When CoCuSnBi (P3m1) is calculated with rSCAN, the N(E) within ~0.2 eV of EF is 0.588 states/eV per atom.

When a sheet of TiVO4 (-0.75% uniaxial strain in its plane, at right angles to a shortest lattice vector) is calculated with DFT-PBE, the N(E) within ~0.2 eV of EF is 0.617 states/eV per atom, the spin polarization near the Fermi level is 100 %, the maximum local spin moment is 0.962 Bohr magnetons, the strain energy is 0.770 meV per atom and the in-plane uniaxial stress (+ tensile, − compressive) is -0.931 N/m.

We ran DFT (LDA) on face-centered cubic iridium and found that its N(E) within ~0.2 eV of EF is 0.889 states/eV per atom and its average band velocity magnitude at EF is 8.117 10⁵ m/s.

When SrCu2As2 (P-3m1, trigonal) is calculated with PBEsol+D3(BJ), the N(E) within ~0.2 eV of EF is 0.669 states/eV per atom.